DFT results

Li3Hg2SbO6 (C2/m) was studied in AM05, where its CBM effective mass equals 0.28 m₀.
LiAg3I4 (C2/m) was studied in GFN1-xTB (tight binding), where its CBM effective mass equals 0.30 m₀.